First-principles data

Formula, Symmetry, Theory, Density [g/cm³], Energy above competing phases [meV/atom], Cohesive energy [eV/atom]
O6RbSbTe, P312, r²SCAN, 4.69, 24, 4.00